Simulation summary

Calculations on the gas-phase dissociation Ge(NMe2)⁻ → Ge + NMe2⁻ with ωB97M-V//ωB97X-D3(BJ) (remark: not checked against measurements; a ground state's spin is unsure; an atom's spin-orbit lowering may be too small) yield a ΔE<sub>diss</sub>(0 K) of 2.93 eV. Calculations on the gas-phase dissociation ZrMe⁺ → Zr⁺ + CH3 with ωB97M-V//ωB97X-D3(BJ) (remark: not checked against measurements; an atom's spin-orbit lowering may be too small) yield a ΔE<sub>diss</sub>(0 K) of 2.96 eV. With ωB97M-V//ωB97X-D3(BJ), we obtain for the gas-phase dissociation MoCp2H⁻ → MoCp2 + H⁻ (remark: not checked against measurements) a ΔE<sub>diss</sub>(0 K) of 2.44 eV. With ωB97M-V//ωB97X-D3(BJ), we obtain for the gas-phase dissociation Sn(O2CH)⁺ → Sn + O2CH⁺ (rearranged) (remark: not checked against measurements; an atom's spin-orbit lowering may be too small) a ΔE<sub>diss</sub>(0 K) of 4.72 eV. With ωB97M-V//ωB97X-D3(BJ), we obtain for the gas-phase dissociation Mo(NtBu)Me⁺ → MoMe⁺ + NtBu (remark: not checked against measurements) a ΔE<sub>diss</sub>(0 K) of 4.89 eV. With ωB97M-V//ωB97X-D3(BJ), we obtain for the formation of Cl⁺ and Ti(SiCl<sub>3</sub>)Cl<sub>2</sub> by cleavage of the rearranged molecular ion Ti(SiCl<sub>3</sub>)Cl<sub>3</sub>⁺ in the gas phase (remark: not checked against measurements) a ΔE<sub>diss</sub>(0 K) of 9.16 eV. Calculations on the gas-phase dissociation AsO(OH)⁺ → As(OH)⁺ + O with ωB97M-V//ωB97X-D3(BJ) (remark: not checked against measurements) yield a ΔE<sub>diss</sub>(0 K) of 3.41 eV. Calculations on the gas-phase dissociation InCl2(OMe)⁺ → InCl(OMe) + Cl⁺ with ωB97M-V//ωB97X-D3(BJ) (remark: not checked against measurements) yield a ΔE<sub>diss</sub>(0 K) of 7.22 eV. Calculations on the gas-phase dissociation W(SiMe3)F5⁺ (rearranged) → W(SiMe3)F4⁺ + F with ωB97M-V//ωB97X-D3(BJ) (remark: not checked against measurements; a ground state's spin is unsure) yield a ΔE<sub>diss</sub>(0 K) of 5.26 eV. With ωB97M-V//ωB97X-D3(BJ), we obtain for the gas-phase dissociation SbEt2⁺ → SbEt + C2H5⁺ (remark: not checked against measurements) a ΔE<sub>diss</sub>(0 K) of 2.89 eV. Calculations on the gas-phase dissociation B(allyl)Me2⁺ → B(allyl)Me⁺ + CH3 with ωB97M-V//ωB97X-D3(BJ) (remark: not checked against measurements) yield a ΔE<sub>diss</sub>(0 K) of 1.68 eV. Calculations on the gas-phase dissociation TaOI2⁻ → TaOI⁻ + I with ωB97M-V//ωB97X-D3(BJ) (remark: not checked against measurements; includes a large, rough spin-orbit shift; a ground state's spin is unsure) yield a ΔE<sub>diss</sub>(0 K) of 3.77 eV. Calculations on the gas-phase dissociation HfF4(OMe2)⁻ → HfF3(OMe2)⁻ + F with ωB97M-V//ωB97X-D3(BJ) (remark: not checked against measurements; the ion is at best metastable; a dipole-bound anion wouldn't show in this basis) yield a ΔE<sub>diss</sub>(0 K) of 6.10 eV. With ωB97M-V//ωB97X-D3(BJ), we obtain for the gas-phase dissociation Si(iPr)F3⁻ → SiF3 + iPr⁻ (remark: not checked against measurements; the ion is at best metastable; a dipole-bound anion wouldn't show in this basis) a ΔE<sub>diss</sub>(0 K) of 3.47 eV. Calculations on ZnH(SH)⁻(g) → Zn(SH)(g) + H⁻(g) with ωB97M-V//ωB97X-D3(BJ) (remark: not checked against measurements) yield a ΔE<sub>diss</sub>(0 K) of 2.72 eV. Calculations on the gas-phase dissociation GaMe2(OH2)⁻ (in loosely held pieces) → GaMe2⁻ + H2O with ωB97M-V//ωB97X-D3(BJ) (remark: not checked against measurements) yield a ΔE<sub>diss</sub>(0 K) of 0.46 eV. Calculations on Si(O)H⁻(g) → SiH(g) + O⁻(g) with ωB97M-V//ωB97X-D3(BJ) (remark: not checked against measurements) yield a ΔE<sub>diss</sub>(0 K) of 6.53 eV. With ωB97M-V//ωB97X-D3(BJ), we obtain for the gas-phase dissociation of the loosely bound NH<sub>2</sub>Cl⁻ complex into NH<sub>2</sub>⁻ and Cl (remark: not checked against measurements) a ΔE<sub>diss</sub>(0 K) of 3.37 eV. Calculations on the reaction CH<sub>2</sub>Br<sub>2</sub>⁺(g, rearranged) → CHBr<sub>2</sub>⁺(g) + H(g) with ωB97M-V//ωB97X-D3(BJ) (remark: not checked against measurements) yield a ΔE<sub>diss</sub>(0 K) of 2.11 eV. With ωB97M-V//ωB97X-D3(BJ), we obtain for the gas-phase dissociation AlEt2Cl⁻ → AlEtCl + C2H5⁻ (remark: not checked against measurements) a ΔE<sub>diss</sub>(0 K) of 3.87 eV. With ωB97M-V//ωB97X-D3(BJ), we obtain for the gas-phase dissociation SiH2(py)⁻ → SiH2⁻ + pyridine (py: pyridine) (remark: not checked against measurements) a ΔE<sub>diss</sub>(0 K) of 1.05 eV. With ωB97M-V//ωB97X-D3(BJ), we obtain for the reaction InHF⁺(g) → InH(g) + F⁺(g) (remark: not checked against measurements) a ΔE<sub>diss</sub>(0 K) of 13.35 eV. Calculations on CH<sub>2</sub>Br<sub>2</sub>⁻(g, loosely bound complex) → CH<sub>2</sub>Br(g) + Br⁻(g) with ωB97M-V//ωB97X-D3(BJ) (remark: not checked against measurements) yield a ΔE<sub>diss</sub>(0 K) of 0.33 eV. Calculations on the gas-phase dissociation GaMe(nPr)⁺ → GaMe⁺ + nPr with ωB97M-V//ωB97X-D3(BJ) (remark: not checked against measurements) yield a ΔE<sub>diss</sub>(0 K) of 3.28 eV. With ωB97M-V//ωB97X-D3(BJ), we obtain for loss of neutral PF<sub>3</sub> from CuCl(PF<sub>3</sub>)⁻ to form CuCl⁻ in the gas phase (remark: not checked against measurements) a ΔE<sub>diss</sub>(0 K) of 1.13 eV. With ωB97M-V//ωB97X-D3(BJ), we obtain for SnClI<sub>2</sub>⁻(g) → SnClI(g) + I⁻(g) (remark: not checked against measurements) a ΔE<sub>diss</sub>(0 K) of 1.87 eV. Calculations on removal of one neutral chlorine atom from AlCl2(NH3)⁺ in vacuum to leave AlCl(NH3)⁺ with ωB97M-V//ωB97X-D3(BJ) (remark: not checked against measurements) yield a ΔE<sub>diss</sub>(0 K) of 4.89 eV. With ωB97M-V//ωB97X-D3(BJ), we obtain for the gas-phase dissociation Bi(OMe)⁺ → Bi⁺ + OCH3 (remark: not checked against measurements; an atom's spin-orbit lowering may be too small) a ΔE<sub>diss</sub>(0 K) of 1.79 eV. Calculations on the gas-phase dissociation NbO(OMe)2⁺ → Nb(OMe)2 + O⁺ with ωB97M-V//ωB97X-D3(BJ) (remark: not checked against measurements) yield a ΔE<sub>diss</sub>(0 K) of 13.76 eV. Calculations on the reaction HfO(OH)<sub>2</sub>⁺(g) → Hf(OH)<sub>2</sub>(g) + O⁺(g) with ωB97M-V//ωB97X-D3(BJ) (remark: not checked against measurements) yield a ΔE<sub>diss</sub>(0 K) of 11.47 eV. With ωB97M-V//ωB97X-D3(BJ), we obtain for the gas-phase dissociation HfEtCl⁻ → HfEt⁻ + Cl (remark: not checked against measurements) a ΔE<sub>diss</sub>(0 K) of 6.03 eV. With ωB97M-V//ωB97X-D3(BJ), we obtain for the gas-phase dissociation ZnH(NHtBu)⁺ → Zn(NHtBu)⁺ + H (remark: not checked against measurements) a ΔE<sub>diss</sub>(0 K) of 3.08 eV.